Relaxed structures from a DFT study of a Ga vacancy near the interface of pseudomorphic Al0.25Ga0.75N on GaN(0001)

They can include metastable forms and reference structures, such as a clean host or a free molecule. Learned potentials proposed many of the starting structures, and made any amorphous part.

A periodic cell (Al20Ga139N160, charge +4, net moment 1 μB), relaxed in HSE06:
319
Lattice="12.7344 0 0 0 11.0283 0 0 0 25.7721" pbc="T T T"
N 9.49 1.843 0.641
Ga 11.094 0.894 0.748
N 3.137 1.833 0.706
N 6.336 1.834 0.712
N 12.709 1.827 0.681
N 4.771 4.598 0.711
N 7.952 4.583 0.708
N 6.358 7.349 0.663
N 9.554 7.323 0.717
N 12.728 7.34 0.679
N 3.164 7.362 0.724
N 4.752 10.103 0.715
N 7.947 10.093 0.706
N 11.12 10.059 0.703
N 11.169 4.549 0.761
N 1.565 4.564 0.756
N 1.565 10.145 0.766
Ga 4.742 0.91 1.313
Ga 7.917 0.898 1.289
Ga 1.538 0.959 1.326
Ga 0.011 3.607 1.344
Ga 3.195 3.678 1.325
Ga 6.355 3.673 1.324
Ga 9.537 3.672 1.296
Ga 1.585 6.424 1.318
Ga 4.77 6.443 1.32
Ga 7.936 6.427 1.303
Ga 11.152 6.408 1.325
Ga 3.165 9.198 1.345
Ga 6.343 9.176 1.316
Ga 9.516 9.156 1.306
Ga 12.73 9.167 1.304
N 4.714 0.917 3.283
N 7.929 0.89 3.266
N 3.228 3.695 3.288
N 6.375 3.67 3.291
N 9.57 3.657 3.271
N 11.183 6.338 3.302
N 1.594 6.399 3.287
N 7.943 6.431 3.273
N 4.767 6.465 3.286
N 9.525 9.149 3.278
N 6.345 9.198 3.284
N 12.732 9.175 3.279
N 3.114 9.258 3.309
N 1.348 1.197 3.478
N 0.129 3.329 3.481
Ga 6.291 1.84 3.927
Ga 4.806 4.636 3.936
Ga 7.926 4.631 3.931
Ga 0.03 7.277 3.948
Ga 9.541 7.256 3.93
Ga 3.179 7.381 3.934
Ga 6.356 7.369 3.935
Ga 4.753 10.111 3.94
Ga 7.928 10.081 3.944
Ga 3.223 1.914 3.976
Ga 9.194 2.008 4.039
Ga 11.156 4.502 3.985
Ga 1.698 4.601 3.972
Ga 11.122 9.704 4.042
Ga 1.526 10.141 3.989
N 0.378 2.056 4.088
N 0.147 1.923 5.493
N 6.394 1.843 5.87
N 9.566 1.848 5.86
N 3.231 1.868 5.892
N 1.643 4.624 5.889
N 4.806 4.612 5.88
N 7.987 4.596 5.871
N 11.166 4.59 5.892
N 0.015 7.363 5.882
N 3.198 7.372 5.877
N 6.386 7.359 5.879
N 9.573 7.353 5.87
N 1.596 10.127 5.896
N 4.787 10.121 5.883
N 7.971 10.11 5.879
N 11.16 10.109 5.861
Ga 11.15 0.919 6.431
Ga 1.674 0.925 6.499
Ga 0.052 3.742 6.5
Ga 6.386 3.685 6.542
Ga 4.793 6.448 6.54
Ga 7.965 6.439 6.543
Ga 11.159 6.447 6.548
Ga 3.212 9.196 6.547
Ga 6.368 9.187 6.543
Ga 4.811 0.918 6.552
Ga 7.944 0.895 6.562
Ga 3.233 3.704 6.564
Ga 9.566 3.712 6.568
Ga 1.624 6.463 6.554
Ga 0.039 9.182 6.572
Ga 9.524 9.175 6.562
N 1.598 0.94 8.422
N 11.189 0.942 8.364
N 0.024 3.667 8.424
N 4.796 0.927 8.48
N 7.981 0.923 8.477
N 3.207 3.688 8.485
N 6.387 3.683 8.477
N 9.569 3.682 8.478
N 1.606 6.443 8.48
N 4.789 6.444 8.477
N 7.978 6.44 8.475
N 11.161 6.436 8.474
N 0.015 9.197 8.481
N 3.196 9.202 8.479
N 6.383 9.198 8.477
N 9.569 9.198 8.479
Ga 0.023 1.847 9.117
Ga 6.384 1.849 9.144
Ga 9.578 1.843 9.111
Ga 3.204 1.85 9.127
Ga 1.615 4.603 9.13
Ga 4.798 4.61 9.143
Ga 7.972 4.605 9.143
Ga 11.166 4.599 9.127
Ga 0.015 7.354 9.144
Ga 3.201 7.361 9.143
Ga 6.382 7.359 9.136
Ga 9.567 7.351 9.143
Ga 1.609 10.125 9.127
Ga 4.793 10.116 9.142
Ga 7.967 10.112 9.146
Ga 11.163 10.126 9.114
N 0.011 1.84 11.049
N 9.574 1.838 11.045
N 3.193 1.841 11.06
N 6.383 1.841 11.078
N 1.603 4.6 11.065
N 4.788 4.602 11.078
N 7.977 4.601 11.077
N 11.16 4.598 11.061
N 0.011 7.36 11.072
N 3.195 7.356 11.078
N 6.381 7.357 11.072
N 9.566 7.355 11.076
N 1.601 10.123 11.062
N 4.79 10.115 11.077
N 7.97 10.115 11.076
N 11.157 10.127 11.05
Ga 1.605 0.927 11.726
Ga 4.785 0.925 11.729
Ga 7.978 0.925 11.726
Ga 11.156 0.927 11.727
Ga 0.014 3.679 11.715
Ga 3.195 3.679 11.725
Ga 6.381 3.682 11.723
Ga 9.568 3.675 11.721
Ga 1.602 6.439 11.729
Ga 4.79 6.441 11.732
Ga 7.97 6.44 11.733
Ga 11.158 6.437 11.73
Ga 0.011 9.199 11.722
Ga 3.194 9.197 11.717
Ga 6.379 9.191 11.733
Ga 9.566 9.198 11.714
N 0.008 3.676 13.65
N 1.627 0.941 13.673
N 4.752 0.94 13.676
N 8.001 0.94 13.674
N 11.122 0.939 13.672
N 3.19 3.644 13.674
N 9.561 3.641 13.67
N 6.376 3.679 13.657
N 1.569 6.452 13.676
N 4.813 6.454 13.679
N 7.938 6.453 13.68
N 11.18 6.45 13.676
N 0.006 9.161 13.67
N 3.188 9.194 13.653
N 6.376 9.159 13.68
N 9.562 9.194 13.65
Ga 0.007 1.842 14.305
Al 3.19 1.841 14.286
Ga 6.376 1.842 14.301
Al 9.56 1.84 14.288
Ga 1.597 4.596 14.301
Ga 4.784 4.597 14.301
Ga 7.967 4.595 14.301
Ga 11.152 4.594 14.302
Al 0.007 7.355 14.284
Ga 3.19 7.357 14.301
Al 6.374 7.354 14.289
Ga 9.559 7.357 14.301
Ga 1.599 10.112 14.302
Ga 4.78 10.111 14.301
Ga 7.97 10.111 14.301
Ga 11.149 10.112 14.303
N 3.185 1.838 16.179
N 9.556 1.837 16.181
N 0.003 7.354 16.178
N 6.37 7.352 16.18
N 0.002 1.872 16.258
N 6.371 1.872 16.254
N 1.563 4.577 16.255
N 4.808 4.578 16.253
N 7.934 4.576 16.254
N 11.176 4.576 16.256
N 3.186 7.387 16.253
N 9.555 7.388 16.254
N 1.623 10.093 16.256
N 4.747 10.092 16.253
N 7.993 10.092 16.256
N 11.116 10.093 16.257
Al 6.369 3.676 16.849
Al 3.186 9.19 16.85
Ga 1.601 0.924 16.857
Ga 4.77 0.922 16.852
Ga 7.969 0.924 16.856
Ga 11.137 0.923 16.86
Al 0.003 3.675 16.854
Ga 3.186 3.668 16.853
Ga 9.553 3.667 16.857
Ga 1.587 6.438 16.853
Ga 4.784 6.437 16.854
Ga 7.954 6.437 16.852
Ga 11.153 6.438 16.852
Ga 0.002 9.181 16.857
Ga 6.368 9.182 16.852
Al 9.554 9.19 16.853
N 6.363 3.674 18.747
N 3.181 9.187 18.747
N 1.62 0.936 18.823
N 4.739 0.935 18.815
N 7.99 0.937 18.822
N 11.108 0.934 18.829
N 3.182 3.637 18.815
N 9.549 3.634 18.822
N -0.001 3.671 18.755
N 1.558 6.449 18.817
N 4.804 6.449 18.817
N 7.925 6.449 18.815
N 11.174 6.449 18.815
N 12.731 9.15 18.824
N 6.363 9.151 18.815
N 9.551 9.188 18.753
Al 3.183 1.838 19.406
Ga 6.36 1.844 19.402
Al 9.547 1.835 19.414
Ga 12.732 1.842 19.412
Ga 1.587 4.59 19.405
Ga 4.778 4.59 19.407
Ga 7.947 4.589 19.403
Ga 11.147 4.59 19.403
Al -0.001 7.346 19.409
Al 6.363 7.349 19.405
Ga 3.181 7.357 19.408
Ga 9.549 7.352 19.403
Ga 1.598 10.101 19.404
Ga 4.765 10.103 19.406
Ga 7.959 10.101 19.401
Ga 11.134 10.101 19.412
N 3.178 1.837 21.308
N 9.544 1.833 21.329
N 6.359 7.347 21.306
N 12.731 7.342 21.314
N 6.354 1.871 21.375
N 12.724 1.868 21.403
N 1.558 4.572 21.379
N 4.798 4.573 21.38
N 7.918 4.572 21.376
N 11.17 4.574 21.376
N 3.176 7.386 21.382
N 9.546 7.377 21.376
N 1.62 10.085 21.378
N 4.732 10.088 21.38
N 7.98 10.082 21.374
N 11.105 10.084 21.402
Ga 1.605 0.912 21.945
Ga 7.941 0.912 21.943
Ga 9.543 3.678 21.948
Ga 4.758 0.918 21.961
Ga 11.124 0.914 21.956
Ga 3.178 3.665 21.965
Al 6.356 3.672 21.96
Al 12.731 3.683 21.952
Ga 1.584 6.429 21.965
Ga 4.774 6.433 21.959
Ga 7.941 6.432 21.954
Ga 11.144 6.431 21.961
Ga 0.008 9.169 21.951
Al 3.177 9.184 21.969
Ga 6.353 9.175 21.955
Al 9.532 9.174 21.951
N 1.627 0.928 23.931
N 4.719 0.933 23.942
N 7.958 0.925 23.922
N 9.543 3.649 23.933
N 6.354 3.67 23.87
N 12.731 3.685 23.868
N 1.555 6.439 23.949
N 7.91 6.447 23.932
N 11.172 6.437 23.948
N 4.796 6.451 23.935
N 0.01 9.132 23.941
N 6.348 9.145 23.93
N 3.164 9.189 23.884
N 9.523 9.163 23.863
N 11.089 0.924 24.019
N 3.172 3.629 23.951
Ga 0.033 1.86 24.427
Ga 11.125 10.026 24.441
Al 3.174 1.834 24.537
Ga 6.337 1.84 24.507
Al 9.478 1.859 24.459
Ga 1.587 4.588 24.526
Ga 4.771 4.595 24.511
Ga 7.934 4.595 24.504
Ga 11.146 4.583 24.52
Al -0.001 7.33 24.53
Al 6.352 7.348 24.521
Ga 9.536 7.327 24.511
Ga 3.177 7.354 24.52
Ga 1.591 10.109 24.526
Ga 4.758 10.101 24.514
Ga 7.937 10.093 24.5

A periodic cell (Al20Ga139N160, charge +3), relaxed in HSE06:
319
Lattice="12.7344 0 0 0 11.0283 0 0 0 25.7721" pbc="T T T"
N 0.026 1.807 0.702
N 3.184 1.821 0.655
N 6.365 1.825 0.707
N 9.53 1.838 0.658
N 4.762 4.575 0.713
N 7.945 4.583 0.707
N 0 7.322 0.67
N 3.17 7.32 0.716
N 6.357 7.341 0.663
N 9.55 7.332 0.712
N 1.594 10.076 0.691
N 4.766 10.088 0.708
N 7.96 10.094 0.706
N 11.141 10.059 0.705
Ga 11.145 0.895 0.828
N 1.545 4.536 0.771
N 11.157 4.556 0.755
Ga 4.759 0.902 1.319
Ga 7.944 0.9 1.297
Ga 3.178 3.637 1.332
Ga 6.35 3.662 1.325
Ga 9.532 3.679 1.303
Ga 1.584 6.395 1.328
Ga 4.773 6.416 1.323
Ga 7.937 6.429 1.305
Ga 11.15 6.42 1.313
Ga 0.028 9.154 1.296
Ga 3.181 9.162 1.338
Ga 6.354 9.171 1.317
Ga 9.533 9.167 1.308
Ga 1.626 0.875 1.379
Ga 12.71 3.586 1.386
N 1.675 0.853 3.253
N 4.795 0.904 3.283
N 7.985 0.914 3.272
N 3.177 3.648 3.301
N 6.362 3.668 3.292
N 9.525 3.716 3.28
N 1.58 6.359 3.3
N 4.781 6.412 3.289
N 11.148 6.439 3.29
N 7.942 6.452 3.275
N 3.191 9.136 3.297
N 0.034 9.151 3.271
N 6.378 9.192 3.285
N 9.551 9.202 3.281
N 12.659 3.503 3.52
Ga 3.148 1.793 3.891
Ga 6.322 1.839 3.919
Ga 4.764 4.583 3.928
Ga 7.891 4.649 3.928
Ga 0.041 7.298 3.94
Ga 3.19 7.319 3.92
Ga 9.519 7.328 3.924
Ga 6.345 7.364 3.927
Ga 1.625 10.144 3.891
Ga 4.766 10.098 3.909
Ga 7.945 10.109 3.937
Ga 9.261 2.036 4.035
Ga 1.636 4.548 3.992
Ga 11.049 4.667 3.983
Ga 11.179 9.751 4.015
N 12.254 2.338 4.168
N 12.415 2.217 5.414
N 3.207 1.865 5.873
N 6.382 1.861 5.872
N 9.513 1.881 5.886
N 1.631 4.642 5.917
N 4.782 4.602 5.884
N 7.955 4.624 5.877
N 11.102 4.679 5.904
N 0.006 7.381 5.888
N 3.198 7.354 5.878
N 6.367 7.368 5.88
N 9.545 7.398 5.872
N 1.603 10.107 5.871
N 4.782 10.126 5.875
N 7.959 10.134 5.88
N 11.162 10.141 5.853
Ga 11.097 0.946 6.438
Ga 4.822 0.928 6.527
Ga 6.367 3.697 6.538
Ga 0.008 3.864 6.529
Ga 4.787 6.436 6.533
Ga 7.951 6.463 6.538
Ga 3.228 9.165 6.526
Ga 6.364 9.198 6.531
Ga 1.879 0.779 6.601
Ga 7.925 0.92 6.559
Ga 3.209 3.695 6.556
Ga 9.532 3.744 6.572
Ga 1.617 6.48 6.553
Ga 11.13 6.511 6.555
Ga 0.037 9.204 6.556
Ga 9.52 9.214 6.55
N 11.173 0.956 8.373
N 0.005 3.695 8.44
N 1.602 0.937 8.458
N 4.786 0.935 8.472
N 7.97 0.936 8.482
N 3.194 3.693 8.489
N 6.377 3.693 8.481
N 9.555 3.7 8.487
N 4.783 6.449 8.478
N 1.596 6.456 8.488
N 7.969 6.455 8.477
N 11.147 6.462 8.485
N 0.007 9.212 8.478
N 3.191 9.207 8.473
N 6.376 9.208 8.474
N 9.563 9.219 8.476
Ga 0.006 1.864 9.104
Ga 3.214 1.869 9.146
Ga 6.376 1.859 9.14
Ga 9.564 1.858 9.112
Ga 1.608 4.617 9.132
Ga 4.788 4.617 9.139
Ga 7.958 4.621 9.143
Ga 11.144 4.623 9.134
Ga 0.006 7.37 9.143
Ga 3.197 7.365 9.139
Ga 6.372 7.37 9.131
Ga 9.553 7.374 9.142
Ga 1.601 10.106 9.147
Ga 4.787 10.124 9.133
Ga 7.959 10.125 9.139
Ga 11.155 10.141 9.112
N 0.008 1.849 11.041
N 9.567 1.848 11.048
N 3.191 1.849 11.071
N 6.376 1.848 11.077
N 1.598 4.608 11.069
N 4.78 4.609 11.079
N 7.969 4.611 11.079
N 11.15 4.61 11.068
N 0.005 7.369 11.075
N 3.19 7.363 11.078
N 6.374 7.365 11.07
N 9.558 7.367 11.078
N 1.597 10.125 11.074
N 4.785 10.123 11.074
N 7.964 10.124 11.075
N 11.153 10.136 11.052
Ga 1.599 0.935 11.725
Ga 4.784 0.929 11.731
Ga 7.972 0.933 11.723
Ga 11.151 0.936 11.722
Ga 0.007 3.688 11.711
Ga 3.19 3.689 11.729
Ga 6.374 3.689 11.721
Ga 9.559 3.685 11.721
Ga 1.596 6.448 11.729
Ga 4.785 6.447 11.73
Ga 7.963 6.449 11.731
Ga 11.15 6.448 11.73
Ga 0.002 9.205 11.726
Ga 3.193 9.201 11.719
Ga 6.374 9.199 11.729
Ga 9.56 9.208 11.713
N 0.004 3.68 13.647
N 9.559 9.2 13.649
N 1.624 0.945 13.671
N 4.751 0.943 13.677
N 7.998 0.945 13.671
N 11.12 0.945 13.669
N 3.187 3.648 13.675
N 9.557 3.646 13.67
N 6.373 3.683 13.656
N 1.566 6.456 13.676
N 4.81 6.458 13.678
N 7.935 6.458 13.678
N 11.177 6.456 13.676
N 0.003 9.165 13.673
N 3.187 9.198 13.654
N 6.373 9.163 13.677
Ga 0.005 1.847 14.303
Al 3.188 1.844 14.285
Ga 6.374 1.846 14.301
Al 9.557 1.845 14.286
Ga 1.593 4.6 14.301
Ga 4.782 4.601 14.301
Ga 7.964 4.6 14.301
Ga 11.149 4.599 14.3
Al 0.004 7.359 14.285
Ga 3.188 7.36 14.301
Al 6.372 7.359 14.288
Ga 9.556 7.362 14.301
Ga 1.597 10.116 14.301
Ga 4.779 10.114 14.302
Ga 7.967 10.116 14.3
Ga 11.146 10.117 14.303
N 3.185 1.838 16.175
N 9.556 1.839 16.177
N 0.003 7.354 16.176
N 6.37 7.353 16.177
N 0.002 1.873 16.253
N 6.372 1.873 16.251
N 1.562 4.577 16.25
N 4.808 4.578 16.251
N 7.934 4.578 16.252
N 11.176 4.577 16.251
N 3.186 7.387 16.25
N 9.555 7.389 16.252
N 1.623 10.093 16.252
N 4.748 10.092 16.251
N 7.994 10.094 16.252
N 11.116 10.095 16.253
Al 6.37 3.676 16.85
Al 3.186 9.189 16.849
Ga 1.602 0.924 16.857
Ga 4.771 0.923 16.853
Ga 7.971 0.924 16.856
Ga 11.138 0.924 16.86
Al 0.002 3.676 16.853
Ga 3.186 3.668 16.853
Ga 9.554 3.667 16.857
Ga 1.587 6.437 16.854
Ga 4.785 6.437 16.855
Ga 7.955 6.438 16.854
Ga 11.153 6.438 16.853
Ga 0.002 9.182 16.857
Ga 6.37 9.182 16.853
Al 9.554 9.191 16.853
N 0 3.669 18.748
N 6.367 3.672 18.743
N 3.184 9.183 18.742
N 9.553 9.185 18.749
N 1.623 0.933 18.816
N 4.744 0.932 18.81
N 7.994 0.934 18.817
N 11.111 0.932 18.821
N 3.184 3.634 18.81
N 9.552 3.632 18.818
N 1.56 6.445 18.811
N 4.808 6.446 18.812
N 7.928 6.446 18.812
N 11.176 6.445 18.812
N -0.001 9.146 18.818
N 6.368 9.147 18.811
Ga 0.001 1.84 19.413
Al 3.186 1.834 19.406
Ga 6.366 1.841 19.405
Al 9.552 1.832 19.416
Ga 1.588 4.586 19.408
Ga 4.781 4.586 19.409
Ga 7.951 4.586 19.407
Ga 11.15 4.586 19.408
Al 0.002 7.342 19.409
Al 6.366 7.346 19.407
Ga 3.184 7.352 19.409
Ga 9.552 7.351 19.407
Ga 1.602 10.098 19.404
Ga 4.769 10.099 19.405
Ga 7.964 10.099 19.405
Ga 11.137 10.1 19.413
N 3.185 1.83 21.301
N 9.553 1.827 21.323
N 0.001 7.333 21.307
N 6.364 7.341 21.302
N 6.364 1.865 21.37
N 12.732 1.862 21.39
N 1.558 4.564 21.372
N 4.803 4.565 21.374
N 7.923 4.566 21.374
N 11.174 4.566 21.375
N 3.18 7.374 21.374
N 9.551 7.374 21.374
N 1.626 10.076 21.369
N 4.741 10.079 21.369
N 7.988 10.079 21.371
N 11.11 10.081 21.391
Ga 1.609 0.906 21.95
Ga 4.766 0.91 21.959
Ga 7.954 0.909 21.951
Ga 11.136 0.911 21.967
Al 0.001 3.672 21.961
Ga 3.18 3.658 21.968
Al 6.361 3.665 21.964
Ga 9.548 3.669 21.957
Ga 1.587 6.418 21.969
Ga 4.779 6.424 21.963
Ga 7.946 6.427 21.959
Ga 11.149 6.424 21.966
Ga 0.01 9.162 21.95
Al 3.186 9.173 21.963
Ga 6.361 9.169 21.959
Al 9.541 9.172 21.955
N 1.639 0.914 23.916
N 4.738 0.92 23.925
N 7.979 0.922 23.924
N 3.171 3.622 23.939
N 9.547 3.638 23.935
N 6.358 3.661 23.868
N 12.732 3.668 23.869
N 1.558 6.422 23.944
N 4.805 6.436 23.931
N 7.916 6.44 23.93
N 11.174 6.429 23.944
N 0.009 9.118 23.922
N 6.362 9.136 23.927
N 3.184 9.166 23.863
N 9.536 9.163 23.863
N 11.108 0.92 23.998
Ga 0.055 1.844 24.467
Al 3.189 1.821 24.531
Ga 6.351 1.829 24.511
Al 9.508 1.846 24.477
Ga 1.583 4.569 24.544
Ga 4.769 4.579 24.519
Ga 7.936 4.586 24.509
Ga 11.15 4.574 24.53
Al 0.005 7.321 24.529
Ga 3.182 7.336 24.522
Al 6.356 7.34 24.524
Ga 9.542 7.327 24.511
Ga 11.14 10.033 24.452
Ga 1.606 10.084 24.512
Ga 4.765 10.09 24.515
Ga 7.949 10.089 24.505

A periodic cell (Al20Ga139N160, charge +3), relaxed in HSE06:
319
Lattice="12.7344 0 0 0 11.0283 0 0 0 25.7721" pbc="T T T"
N 0.026 1.807 0.702
N 3.184 1.822 0.655
N 6.364 1.825 0.707
N 9.529 1.839 0.658
N 4.762 4.575 0.713
N 7.945 4.583 0.707
N -0.001 7.322 0.67
N 3.17 7.32 0.716
N 6.357 7.341 0.663
N 9.55 7.332 0.712
N 1.594 10.076 0.691
N 4.766 10.089 0.708
N 7.959 10.094 0.706
N 11.141 10.059 0.705
Ga 11.145 0.895 0.828
N 1.545 4.536 0.771
N 11.157 4.556 0.755
Ga 4.759 0.902 1.319
Ga 7.943 0.901 1.297
Ga 3.178 3.637 1.332
Ga 6.35 3.662 1.325
Ga 9.532 3.679 1.303
Ga 1.584 6.395 1.328
Ga 4.773 6.416 1.323
Ga 7.937 6.429 1.305
Ga 11.149 6.42 1.313
Ga 0.028 9.154 1.296
Ga 3.181 9.162 1.338
Ga 6.354 9.171 1.317
Ga 9.533 9.167 1.308
Ga 1.626 0.875 1.379
Ga 12.71 3.587 1.386
N 1.675 0.853 3.253
N 4.794 0.904 3.283
N 7.985 0.914 3.272
N 3.177 3.648 3.301
N 6.362 3.668 3.292
N 9.525 3.716 3.28
N 1.58 6.359 3.3
N 4.781 6.413 3.289
N 11.147 6.44 3.29
N 7.942 6.453 3.275
N 3.191 9.137 3.297
N 0.033 9.152 3.271
N 6.378 9.192 3.285
N 9.551 9.202 3.281
N 12.659 3.503 3.52
Ga 3.148 1.793 3.891
Ga 6.321 1.839 3.919
Ga 4.763 4.583 3.928
Ga 7.891 4.649 3.928
Ga 0.041 7.298 3.94
Ga 3.189 7.32 3.92
Ga 9.519 7.329 3.924
Ga 6.344 7.364 3.927
Ga 1.625 10.144 3.891
Ga 4.766 10.098 3.909
Ga 7.944 10.109 3.937
Ga 9.261 2.036 4.035
Ga 1.636 4.549 3.992
Ga 11.049 4.667 3.983
Ga 11.179 9.751 4.015
N 12.254 2.338 4.168
N 12.415 2.218 5.414
N 3.206 1.865 5.873
N 6.381 1.861 5.872
N 9.513 1.881 5.886
N 1.631 4.642 5.917
N 4.781 4.602 5.884
N 7.955 4.624 5.877
N 11.101 4.68 5.904
N 0.006 7.381 5.888
N 3.197 7.354 5.878
N 6.367 7.368 5.88
N 9.545 7.398 5.872
N 1.602 10.107 5.871
N 4.782 10.126 5.875
N 7.959 10.134 5.88
N 11.162 10.141 5.853
Ga 11.097 0.946 6.438
Ga 4.822 0.928 6.527
Ga 6.367 3.697 6.538
Ga 0.007 3.864 6.529
Ga 4.787 6.436 6.533
Ga 7.95 6.463 6.538
Ga 3.227 9.165 6.526
Ga 6.364 9.198 6.531
Ga 1.878 0.78 6.601
Ga 7.925 0.92 6.559
Ga 3.209 3.695 6.556
Ga 9.531 3.744 6.572
Ga 1.617 6.48 6.553
Ga 11.129 6.511 6.555
Ga 0.037 9.204 6.556
Ga 9.52 9.215 6.55
N 11.173 0.956 8.373
N 0.004 3.695 8.44
N 1.602 0.937 8.458
N 4.786 0.936 8.472
N 7.969 0.936 8.482
N 3.194 3.693 8.489
N 6.376 3.693 8.481
N 9.554 3.7 8.487
N 4.783 6.449 8.478
N 1.596 6.456 8.488
N 7.969 6.455 8.477
N 11.147 6.462 8.485
N 0.007 9.212 8.478
N 3.191 9.207 8.473
N 6.376 9.208 8.474
N 9.562 9.219 8.476
Ga 0.005 1.864 9.104
Ga 3.214 1.869 9.146
Ga 6.375 1.859 9.14
Ga 9.564 1.859 9.112
Ga 1.608 4.618 9.132
Ga 4.787 4.617 9.139
Ga 7.958 4.621 9.143
Ga 11.144 4.623 9.134
Ga 0.006 7.37 9.143
Ga 3.197 7.365 9.139
Ga 6.372 7.37 9.131
Ga 9.553 7.374 9.142
Ga 1.601 10.106 9.147
Ga 4.787 10.125 9.133
Ga 7.959 10.125 9.139
Ga 11.155 10.142 9.112
N 0.008 1.849 11.041
N 9.567 1.848 11.048
N 3.19 1.849 11.071
N 6.375 1.848 11.077
N 1.597 4.608 11.069
N 4.78 4.609 11.079
N 7.968 4.611 11.079
N 11.15 4.611 11.068
N 0.005 7.37 11.075
N 3.19 7.363 11.078
N 6.374 7.365 11.07
N 9.558 7.367 11.078
N 1.597 10.126 11.074
N 4.784 10.123 11.074
N 7.964 10.124 11.075
N 11.153 10.136 11.052
Ga 1.598 0.935 11.725
Ga 4.783 0.929 11.731
Ga 7.972 0.933 11.723
Ga 11.15 0.936 11.722
Ga 0.007 3.688 11.711
Ga 3.19 3.689 11.729
Ga 6.374 3.689 11.721
Ga 9.559 3.685 11.721
Ga 1.596 6.448 11.729
Ga 4.785 6.447 11.73
Ga 7.962 6.449 11.731
Ga 11.15 6.449 11.73
Ga 0.002 9.205 11.726
Ga 3.193 9.202 11.719
Ga 6.374 9.199 11.729
Ga 9.56 9.209 11.713
N 0.004 3.68 13.647
N 9.559 9.2 13.649
N 1.624 0.945 13.671
N 4.75 0.943 13.677
N 7.997 0.945 13.672
N 11.12 0.945 13.669
N 3.187 3.648 13.675
N 9.557 3.646 13.67
N 6.372 3.683 13.656
N 1.565 6.457 13.676
N 4.81 6.458 13.678
N 7.935 6.458 13.678
N 11.177 6.456 13.676
N 0.002 9.165 13.673
N 3.187 9.198 13.654
N 6.373 9.163 13.677
Ga 0.004 1.847 14.303
Al 3.188 1.845 14.285
Ga 6.374 1.846 14.301
Al 9.557 1.845 14.286
Ga 1.593 4.6 14.301
Ga 4.782 4.601 14.301
Ga 7.963 4.6 14.301
Ga 11.149 4.599 14.3
Al 0.004 7.359 14.285
Ga 3.188 7.36 14.301
Al 6.372 7.359 14.288
Ga 9.556 7.363 14.301
Ga 1.597 10.116 14.301
Ga 4.779 10.114 14.302
Ga 7.967 10.116 14.3
Ga 11.146 10.117 14.303
N 3.185 1.838 16.175
N 9.556 1.839 16.177
N 0.002 7.355 16.176
N 6.37 7.353 16.177
N 0.002 1.873 16.253
N 6.372 1.873 16.252
N 1.562 4.578 16.251
N 4.808 4.578 16.251
N 7.933 4.578 16.252
N 11.176 4.577 16.251
N 3.186 7.387 16.25
N 9.554 7.39 16.252
N 1.623 10.094 16.252
N 4.748 10.092 16.251
N 7.993 10.094 16.252
N 11.115 10.095 16.253
Al 6.369 3.676 16.85
Al 3.186 9.189 16.849
Ga 1.601 0.924 16.857
Ga 4.771 0.923 16.853
Ga 7.97 0.924 16.856
Ga 11.138 0.924 16.86
Al 0.002 3.676 16.853
Ga 3.186 3.668 16.853
Ga 9.553 3.667 16.857
Ga 1.587 6.438 16.854
Ga 4.785 6.437 16.855
Ga 7.954 6.438 16.854
Ga 11.153 6.438 16.853
Ga 0.002 9.182 16.857
Ga 6.37 9.182 16.853
Al 9.554 9.191 16.853
N 0 3.669 18.748
N 6.367 3.672 18.743
N 3.184 9.183 18.742
N 9.553 9.185 18.749
N 1.623 0.933 18.816
N 4.743 0.932 18.81
N 7.994 0.934 18.817
N 11.111 0.932 18.821
N 3.184 3.634 18.81
N 9.551 3.632 18.818
N 1.56 6.445 18.811
N 4.807 6.446 18.812
N 7.927 6.447 18.813
N 11.176 6.445 18.812
N 6.368 9.148 18.811
N 12.733 9.146 18.818
Ga 0.001 1.84 19.413
Al 3.186 1.834 19.406
Ga 6.365 1.841 19.405
Al 9.552 1.832 19.416
Ga 1.588 4.586 19.408
Ga 4.78 4.586 19.409
Ga 7.95 4.586 19.407
Ga 11.15 4.586 19.408
Al 0.001 7.342 19.409
Al 6.366 7.346 19.407
Ga 3.183 7.352 19.409
Ga 9.552 7.351 19.407
Ga 1.601 10.098 19.404
Ga 4.769 10.1 19.405
Ga 7.964 10.099 19.405
Ga 11.137 10.1 19.413
N 3.185 1.831 21.301
N 9.553 1.828 21.323
N 0 7.333 21.307
N 6.364 7.341 21.302
N 6.364 1.865 21.37
N 12.732 1.862 21.39
N 1.558 4.564 21.372
N 4.803 4.565 21.374
N 7.923 4.566 21.374
N 11.174 4.567 21.375
N 3.18 7.374 21.374
N 9.551 7.374 21.374
N 1.626 10.076 21.369
N 4.741 10.079 21.369
N 7.987 10.079 21.371
N 11.11 10.081 21.391
Ga 1.609 0.906 21.95
Ga 4.766 0.91 21.959
Ga 7.954 0.909 21.951
Ga 11.136 0.912 21.967
Al 0 3.672 21.961
Ga 3.18 3.658 21.968
Al 6.361 3.665 21.964
Ga 9.548 3.669 21.957
Ga 1.587 6.418 21.969
Ga 4.779 6.424 21.963
Ga 7.945 6.427 21.959
Ga 11.149 6.424 21.966
Ga 0.01 9.162 21.95
Al 3.186 9.173 21.963
Ga 6.36 9.17 21.959
Al 9.541 9.172 21.955
N 1.639 0.914 23.916
N 4.738 0.92 23.925
N 7.979 0.922 23.924
N 3.171 3.622 23.939
N 9.546 3.638 23.935
N 6.358 3.661 23.868
N 12.732 3.669 23.87
N 1.557 6.422 23.945
N 4.804 6.436 23.931
N 7.916 6.44 23.93
N 11.174 6.429 23.944
N 0.009 9.118 23.922
N 6.362 9.136 23.927
N 3.184 9.167 23.864
N 9.536 9.163 23.863
N 11.108 0.92 23.998
Ga 0.055 1.845 24.467
Al 3.189 1.821 24.531
Ga 6.35 1.829 24.511
Al 9.508 1.846 24.477
Ga 1.583 4.57 24.544
Ga 4.769 4.579 24.519
Ga 7.936 4.586 24.509
Ga 11.15 4.574 24.53
Al 0.005 7.321 24.529
Ga 3.182 7.337 24.522
Al 6.356 7.34 24.524
Ga 9.541 7.328 24.511
Ga 11.14 10.034 24.452
Ga 1.605 10.084 24.512
Ga 4.765 10.09 24.515
Ga 7.949 10.089 24.505
